First-principles data

| formula | symmetry | method | maximum local moment m$_{max}$ [μ_B] | magnetization [T] | energy advantage of parallel spin alignment over the best alternative arrangement [meV per magnetic atom] |
|---|---|---|---|---|---|
| monoclinic Ta$_{2}$RuO$_{7}$ | C2/c, monoclinic | r2SCAN+rVV10 | 1.01 | 0.00 | -164 |